First-principles data

harmonic transition-state theory on r2SCAN+rVV10//rev-vdW-DF2 gives the reaction Ru(CH3CH(CH2)CH3)Cl3* → Ru(CH3C(CH2)CH3)Cl3* + H* on Al-terminated RuAl(100) (remark: the same calculation in rev-vdW-DF2 missed its lab check on barriers; the barrier may be too low, as DFT didn't follow the whole path) a log10 of the forward rate constant in s⁻¹ (200 °C) of 8.8, a log10 of the forward rate constant in s⁻¹ (300 °C) of 9.5, a log10 of the forward rate constant in s⁻¹ (400 °C) of 10.0 and a log10 of the backward rate constant in s⁻¹ (300 °C, per site at unit coverages) of 11.2.